Simulation summary

HSE06 predicts that SnAg2TeO6 (R3) has an energy of formation of -0.91 eV per atom.
PBEsol predicts that ZnGa3Ge4 (Imm2) has a lowest optical phonon at the zone centre (negative if imaginary) of -35.78 cm⁻¹.
r2SCAN predicts that the barium tin sulfide BaSn2S3 (I4/mmm) has an onset of strong absorption (10 per μm) of 1.501 eV, a reflectance at 589 nm of 40.90 %, a refractive index at 589 nm of 3.805, an extinction coefficient at 589 nm of 1.633, a refractive index at 193 nm of 1.776 and an extinction coefficient at 193 nm of 1.480.
HSE06 predicts that LaSrSbS (R3m) has a calculated band gap of 0.61 eV.
vdW-DF2 gives the beryllium zinc boride BeZnB (F-43m) (remark: without LO-TO splitting) a top optical phonon of 414 cm⁻¹.
PET-OMat-S (machine-learned potential) predicts that Sc2HgSeTe3 (P1) (lattice fixed to that of HgAl2SeTe3) (remark: without LO-TO splitting) has a top optical phonon of 280 cm⁻¹.
HSE06 gives intermetallic Hf2ZrAl6 (P6/mmm) (remark: doubtful: it includes the strain energy of another functional's geometry) an energy of formation of -0.41 eV per atom.
HSEsol+SOC gives SnZnCu2Se3Te (Cm) (biaxially strained by +2.4% in the (001) plane, cell otherwise fixed) (remark: doubtful) a calculated smallest direct gap of 0.217 eV.
PBEsol predicts that the magnesium cadmium zinc selenide MgCdZn2Se4 (I-42m) has an elastic Debye temperature of 233.8 K.
PET-OMat-S (machine-learned potential) predicts that CdZn4Te5 (P3m1) has a volume of 30.9 Å³ per atom.
Experimentally, GeO2 (rutile, P42/mnm) has an optical gap of 5.35 eV (direct-allowed transition). HSE06 predicts that GeO2 (Pna2_1) has a calculated band gap of 5.61 eV.
HSE06 gives LiMn3S4F2 (P-3m1) (-1% uniaxial strain along [11-20]) a calculated band gap of 0.00 eV.